According to DD-RSH-CAM, As incorporated on the O sublattice (AsO) in rutile germanium oxide (remark: an unsure finite-size correction; the host's gap may be too wide; this method missed its lab check) has a transition level above valence band (+7/+5) of 0.64 eV and a transition level below conduction band (+7/+5) of 4.56 eV.
At the DD-RSH-CAM level, Cd incorporated on the In sublattice (CdIn) in Al₃InAs₄ (#215) (chemically ordered alloy) (remark: may be too deep; this method missed its lab check) shows a transition level above valence band (0/-1) of 0.37 eV and a transition level below conduction band (0/-1) of 1.89 eV.
At the HSE level, interstitial B in Ga3AlP4 (P-43m) (an ordered alloy) (remark: a lower state may be missing; this method missed its lab check) shows a transition level above valence band (+1/-1) of 1.56 eV and a transition level below conduction band (+1/-1) of 0.72 eV.
According to G0W0 from r2SCAN + r2SCAN relaxation energies, Ir incorporated on the Sr sublattice (IrSr) in cubic strontium titanium oxide (remark: spin-orbit coupling matters here, and is left out; less sure for a partly filled d or f shell; a charge may not be stable; the host's gap is unsure; not converged with the cell's size; not checked against measurements) has a transition level above valence band (+3/+2) of 1.19 eV and a transition level above valence band (+2/+1) of 1.40 eV.
At the r²SCAN level, Mg incorporated on the Ti sublattice (MgTi) in anatase (titania) (N↑ − N↓ equivalent to 2 μB at q = +2 and 1 μB at q = +1) (remark: the same atoms are lower as another defect; one charge would lose its carrier to a band; the host itself traps this carrier about as well; this method missed its lab check) shows a transition level above valence band (+2/+1) of -0.05 eV and a transition level below conduction band (+2/+1) of 2.57 eV.
At the r2SCAN with HSE06 band edges level, Nb incorporated on the Y sublattice (NbY) in trigonal yttrium oxyfluoride (remark: less sure for a partly filled d or f shell; the carriers may be the host's own; a charge may not be stable; the host's gap may be too narrow) shows a transition level above valence band (0/-2) of 6.12 eV, a transition level below conduction band (0/-2) of 0.52 eV, a transition level above valence band (-2/-3) of 6.31 eV and a transition level below conduction band (-2/-3) of 0.33 eV.
According to HSE, Ni incorporated on the Zn sublattice (NiZn) in Zn₇MgSe₈ (#216) (ordered-alloy host, Wyckoff position 24g, coordinated by 4 Se atoms (mean bond length 2.46 Å)) (remark: less sure for a partly filled d or f shell; the host's gap may be too narrow; this method missed its lab check) has a transition level above valence band (0/-1) of 1.89 eV and a transition level below conduction band (0/-1) of 0.61 eV.
At the HISS level, vanadium incorporated on the Ga sublattice in β-gallia (#12) (6-fold O-coordinated Ga site, mean distance 2.00 Å, total magnetic moment 1 μB for q = +1 and 2 μB for q = 0) (remark: this method missed its lab check) shows a transition level above valence band (+1/0) of 2.54 eV and a transition level below conduction band (+1/0) of 2.85 eV.
According to G0W0 from r2SCAN + r2SCAN+rVV10 relaxation energies, Sn incorporated on the Sb sublattice (SnSb) in orthorhombic antimony(III) sulfide (4c Wyckoff site, 5 S neighbors, mean distance 2.70 Å) (remark: not converged with the cell's size; not checked against measurements) has a transition level above valence band (+1/-1) of 0.64 eV.
At the DD-r2SCAN level, a Zr vacancy (VZr) in ZrSiO₄ (zirconium orthosilicate) (#141) (N↑ − N↓ equivalent to 1 μB at q = -3 and 0 μB at q = -4) (remark: one charge is never the lowest (negative U)) shows a transition level above valence band (-3/-4) of 2.60 eV and a transition level below conduction band (-3/-4) of 5.08 eV.
At the r²SCAN level, Ge on La's site next to interstitial O in hexagonal La2O3 (P-3m1) (in its lowest form at each charge) (remark: the pair may not be bound; not checked against measurements) shows a transition level above valence band (+1/-1) of 0.92 eV, a pressure coefficient of the transition level's height above the valence band (+1/-1) of 22 meV/GPa and a pressure coefficient of the transition level's depth below the conduction band (+1/-1) of -20 meV/GPa.
According to HISS, a Ta interstitial (Taᵢ) in ZB gallium(III) arsenide (N↑ − N↓ equivalent to 2 μB at q = +1 and 1 μB at q = 0) (remark: this method missed its lab check) has a transition level above valence band (+1/0) of 1.55 eV and a transition level below conduction band (+1/0) of 0.17 eV.
At the HSE level, interstitial K in HfZrO4 (P21) (an ordered alloy) (remark: a lower state may be missing; the carriers may be the host's own; the host's gap may be too narrow; this method missed its lab check) shows a transition level above valence band (+1/0) of 4.70 eV and a transition level below conduction band (+1/0) of 1.03 eV.
At the DD-r2SCAN level, a Sb–Al defect pair (SbSn–AlSn) in cassiterite (stannic oxide) (ground-state configuration in each charge state) (remark: its two charges lie on unlike sites or axes; not checked against measurements) shows a transition level above valence band (+1/0) of 1.06 eV, a pressure coefficient of the transition level's height above the valence band (+1/0) of -6 meV/GPa and a pressure coefficient of the transition level's depth below the conduction band (+1/0) of 60 meV/GPa.
According to DD-RSH-CAM, a Ni interstitial (Niᵢ) in CuAu-I AlGaAs₂ (chemically ordered alloy) (remark: a lower state may be missing; less sure for a partly filled d or f shell; this method missed its lab check) has a transition level above valence band (+2/+1) of 0.51 eV and a transition level below conduction band (+2/+1) of 1.50 eV.
According to HISS, an O–C defect pair (Oᵢ–Cᵢ) in 4H-silicon carbide (N↑ − N↓ equivalent to 1 μB at q = -1 and 0 μB at q = -2) (remark: this method missed its lab check) has a transition level above valence band (-1/-2) of 3.38 eV and a transition level below conduction band (-1/-2) of 0.31 eV.
At the r²SCAN level, Sb on Si's site next to interstitial Si in diamond cubic Si (Fd-3m) (net spin 1 μB at charge +2 and 0 μB at charge +1) (remark: it has rearranged away from the named sites; the pair isn't bound at some charges; this method missed its lab check) shows a transition level above valence band (+2/+1) of 0.04 eV and a transition level below conduction band (+2/+1) of 0.73 eV.
At the DD-r2SCAN level, a Ta interstitial (Taᵢ) in sapphire (aluminium oxide) (N↑ − N↓ equivalent to 1 μB at q = +2 and 2 μB at q = +1) (remark: one charge is never the lowest (negative U)) shows a transition level above valence band (+2/+1) of 6.29 eV and a transition level below conduction band (+2/+1) of 3.86 eV.
At the rev-vdW-DF2 level, the cross-layer V_Se–C_Se complex in freestanding single-layer 2H-MoSe₂ (remark: such values missed their lab check) shows a transition level above valence band (+1/0) of -0.28 eV, a transition level below conduction band (+1/0) of 1.78 eV, a transition level relative to the vacuum level (+1/0) of -5.82 eV, a transition level above valence band (0/-1) of 1.32 eV, a transition level below conduction band (0/-1) of 0.17 eV and a transition level relative to the vacuum level (0/-1) of -4.21 eV.
According to HSE, Gd incorporated on the C sublattice (GdC) in Si₂CN₄ (silicon carbodiimide nitride) (#41) (remark: the host's gap may be too narrow; not checked against measurements; 4f levels left out) has a transition level above valence band (+3/+2) of 1.26 eV, a transition level below conduction band (+3/+2) of 4.52 eV, a transition level above valence band (0/-1) of 2.53 eV and a transition level below conduction band (0/-1) of 3.25 eV.
At the r²SCAN level, gallium interstitial in hydrogenated SiCN glass, 21 at.% hydrogen (averaged over cells with only the lowest-energy site of each counted) (remark: not checked against measurements; the glass is a bond-switching model; the guest binds to a flaw of the glass in some cells; inside a band) shows a transition level above valence band (+3/+1) of -0.14 eV.
At the r2SCAN+rVV10 with HSE06 band edges level, Sn incorporated on the Se sublattice (SnSe) in rock-salt lead(II) selenide (remark: spin-orbit coupling matters here, and is left out; a lower state may be missing; a charge may not be stable; this method missed its lab check) shows a transition level above valence band (0/-1) of 0.30 eV, a transition level below conduction band (0/-1) of 0.42 eV, a transition level above valence band (-1/-2) of 0.31 eV and a transition level below conduction band (-1/-2) of 0.41 eV.
According to DD-r2SCAN, a F–Sn defect pair (Fᵢ–Sn_Ga) in InGaZnO₄ (IGZO) (#10) (no cation disorder, net spin moment per supercell 1 μB in charge state +1 and 0 μB in charge state 0) has a transition level above valence band (+1/0) of 1.24 eV and a transition level below conduction band (+1/0) of 2.85 eV.
According to r²SCAN, substitutional Mg (MgC) in cubic diamond (carbon) (N↑ − N↓ equivalent to 3 μB at q = +1 and 2 μB at q = 0) (remark: this method missed its lab check) has a transition level above valence band (+1/0) of 0.88 eV and a transition level below conduction band (+1/0) of 3.48 eV.